{"compound": "(001)-oriented orthorhombic ZrCrSi surface", "space_group": "Pnma", "system": "top layer Zr, then Si", "method": "r2SCAN", "work function [eV]": 3.79}
{"compound": "(10-11)-oriented rhombohedral Er2Rh3Si surface", "space_group": "R-3m", "system": "top layer a half layer of Rh, then Er", "method": "r2SCAN", "work function [eV]": 3.15}
{"compound": "(01-1)-oriented triclinic CuCr2O6 surface", "space_group": "P-1", "system": "top layer O, then Cr", "method": "r2SCAN", "work function [eV]": 6.49}
{"compound": "(011)-oriented MnP-type PtSi surface", "system": "top layer Si, then Pt", "method": "r2SCAN", "work function [eV]": 4.97, "expt.": "PtSi (Pnma): work function 5.4 eV (300 K)"}